Computed values

compound & symmetry & system & method & result & expt. \\
\hline
SrNb$_{2}$O$_{6}$ (strontium metaniobate) & R3, No. 146 & - & a switching path (energies and Berry phases in r2SCAN) & ideal switching field 2.5 MV/cm & - \\
AcRuGe & P4/nmm & - & r²SCAN & minimum over directions of the r2SCAN phonon-limited resistivity ρ at 300 K 40.76 μΩ-cm; r2SCAN electrical resistivity anisotropy ratio (max/min) 1.4; phonon contribution to the resistivity at 77 K (Ziman formula, r2SCAN meta-GGA) 10.10 μΩ-cm; temperature coefficient of resistivity (TCR) due to electron-phonon scattering at 300 K, calculated with r2SCAN 0.35 % per K; r2SCAN Drude scattering time τ at 300 K 7.3 fs; Drude plasma frequency calculated with r2SCAN 3.65 eV & - \\
I-Cu2WS4 & I-42m & - & r2SCAN, of the electrons alone, at long wavelengths & n$_{max}$ − n$_{min}$ 0.448; refr. index 2.512 & - \\
PdBe$_{2}$S$_{3}$ & P4$_{2}$/mmc, No. 131 & temperature: 300 & Boltzmann equation in PET-MAD, on a structure that the potential relaxed and DFT didn't & relative weight of the Wigner coherence term in κ$_{lat}$ at 300 K (BTE with an ML interatomic potential) 0.0 %; relative weight of the four-phonon channel in the scattering of phonons that carry heat, from MLIP-based Boltzmann transport at 300 K 4 %; phonon mean free path at 50% cumulative lattice thermal conductivity at 300 K (BTE, machine-learning potential) 117.0 nm & - \\
Mo$_{2}$ZnLi$_{2}$N$_{4}$ & P$\bar{3}$m1, No. 164 & temperature: 300 & r²SCAN & κ$_{L}$,c(300 K) from DFT (r2SCAN) + phonon BTE 1.90 W/m·K & - \\
Ce3Nd2O9 & I-4m2 & - & r²SCAN & ΔE$_{f}$ -3.62 eV per atom & - \\
Mn$_{2}$ThSi$_{2}$ & I4/mmm, No. 139 & - & r²SCAN & max. atomic moment 3.35 Bohr magnetons; spontaneous magnetization 0.00 T; unsigned degree of spin polarisation at E$_{F}$ 0.0 %; energy change from FM to the most stable non-FM ordering -106 meV per magnetic atom & ordered moment = 1.75 μB (tetragonal, for Mn) \\
SrLiAs & Pnma, No. 62 & - & r2SCAN with spin-orbit coupling & valley splitting at the valence band maximum (r2SCAN) 0.000 meV & - \\
Heusler Ni$_{2}$LiGe & Fm$\bar{3}$m, No. 225 & - & r²SCAN & solar absorptance of a flat surface 38 %; plasmonic figure of merit −ε′/ε″ at 633 nm 0.30; reflectance R at λ = 633 nm 52 %; luminous transmittance in daylight (10 nm film) 37 %; reflectance difference between polarizations at 633 nm 0 points; mean imaginary relative permittivity ε″ due to interband transitions in the 800–2500 nm range 10.6 & - \\
La2C2I & P3121 & - & PBEsol & atomic volume 22.9 Å^3/atom & - \\
AlBe$_{4}$AsSe$_{4}$ & R3m, No. 160 & - & r2SCAN+rVV10 & magnetic moment per atom 0.00 μB/atom & - \\
TiTeSe & P$\bar{3}$m1, No. 164 & - & r2SCAN+rVV10 & magnetic moment per atom 0.00 μB/atom & - \\
Ru$_{2}$CaSi$_{2}$ & I4/mmm, No. 139 & - & r²SCAN & atomic volume 16.9 Å^3/atom & - \\
AgSrO$_{2}$ & P4/mmm, No. 123 & - & r2SCAN+rVV10 & mass per unit volume 6.47 g cm⁻³; energy relative to competing phases -8 meV/atom; cohesive energy of the solid 4.42 eV per atom; D(E$_{F}$) 0.15 per eV per atom & - \\
CsVF$_{6}$ (cesium hexafluorovanadate(V)) & R$\bar{3}$, No. 148 & - & r2SCAN+rVV10 & magnetic moment per atom 0.00 μB/atom & - \\
CoYB$_{2}$ & Pnma, No. 62 & - & r2SCAN, from the Fermi surface & mean intraband plasma frequency 1.37 eV & - \\
AuNaS & Cmcm, No. 63 & element: Na & r2SCAN+rVV10, harmonic & 1D u$_{rms}$(Na) at 298 K (r2SCAN+rVV10) 0.201 Å & - \\
Cs4BaI6 & P4/mmm & - & HSE06 & calculated E$_{g}$^dir 4.16 eV & - \\
BiRhO3 & Cmcm & temperature: 300 & Boltzmann equation in PET-MAD (on a structure that the potential relaxed and DFT didn't) & direction-averaged lattice thermal conductivity at 300 K from the phonon BTE with a machine-learning interatomic potential 15.70 W/m·K; largest principal value of the lattice thermal conductivity tensor at 300 K (machine learning interatomic potential, phonon BTE) 27.40 W/m·K; smallest eigenvalue of κ$_{lat}$ (ML potential, phonon BTE, T = 300 K) 6.50 W/m·K; highest-to-lowest directional ratio of lattice thermal conductivity κ$_{l}$ at 300 K obtained by solving the BTE with a machine learning potential (MLP) 4.24; mean phonon thermal conductivity κ$_{ph}$ at 300 K for isotopically pure material (Boltzmann transport, machine-learned force field) 15.70 W/m·K; mean relative phonon linewidth at 300 K (BTE, machine-learning potential) 1.2 % & - \\
AgI & Fm-3m & temperature: 300 & PET-MAD, anharmonic (SCPH) (on a structure that the potential relaxed and DFT didn't) & static frequency of the softest supercell mode at 300 K from SCPH with an MLIP 12 cm^-1; static frequency of the softest cell-doubling mode at 300 K (SCPH, machine-learned potential) 15 cm^-1; static ω(Γ) of the lowest optical mode, if IR-active, at T = 300 K (SCPH, MLIP) 42 cm^-1; lattice anharmonicity σ from SCPH calculations at 300 K with a machine-learned force field 0.60; vibrational free energy F$_{vib}$ at T = 300 K (SCPH, ML potential) -105.0 meV/atom; minimum T with no imaginary phonon modes (SCPH + MLIP) 0.0 K & - \\
Li2CoF4 & C2/m & - & PBE+U & mass per unit volume 2.94 g cm⁻³ & - \\
BaAlSiH & P3m1 & - & r2SCAN+rVV10 & atomic volume 21.0 Å^3/atom & - \\
Cs$_{4}$BrF$_{2}$ & R$\bar{3}$m, No. 166 & - & r2SCAN+rVV10 & magnetic moment per atom 0.00 μB/atom & - \\
ZrSiTe (zirconium silicon telluride) & P4/nmm, No. 129 & - & rev-vdW-DF2 & ΔE$_{f}$ -0.83 eV per atom & - \\
CsRbPb2Br6 & I-42m & - & r2SCAN+rVV10 & highest hole effective mass in any crystal direction 0.32 m₀; separation ΔE between the top valence band and the next lower band at the hole band edge 1.60 eV; closest approach in energy of the next band to the lowest conduction band in the vicinity of the CBM 0.32 eV; closest approach in energy of the top valence band to the next lower band around the VBM 1.47 eV & - \\
RbB$_{3}$O$_{5}$ (rubidium triborate) & P2$_{1}$2$_{1}$2$_{1}$, No. 19 & - & r²SCAN & ΔE$_{f}$ -2.58 eV per atom & - \\
Cd$_{2}$AgPd & Fm$\bar{3}$m, No. 225 & - & PBEsol & magnetic moment per atom 0.00 μB/atom & - \\
K2CaMgF6 & Fm-3m & - & r²SCAN & atomic volume 14.7 Å^3/atom & - \\
LiTmO$_{2}$ (lithium thulium oxide) & I4$_{1}$/amd, No. 141 & - & r2SCAN, of the electrons alone & refr. index 1.873; n$_{max}$ − n$_{min}$ 0.018 & - \\
MoO$_{2}$F$_{2}$ (molybdenum difluoride dioxide) & R3m, No. 160 & - & r²SCAN & calculated E$_{gap}$ 3.86 eV & - \\
TaO$_{4}$Cl & P2$_{1}$, No. 4 & - & PBEsol & ε$_{s}$ 31.1 & - \\
LaCu6P2 & P4/mmm & - & PBEsol & full-QHA α$_{V}$/3 at 300 K (PBEsol) 16.1 ×10⁻⁶ K⁻¹; proportion of the expansion from γ > 0 modes offset by γ < 0 modes at 300 K in PBEsol 1 %; squared average CLTE at 300 K multiplied by the bulk modulus at 0 K (DFT-PBEsol) 25.0 J/(m³ K²) & - \\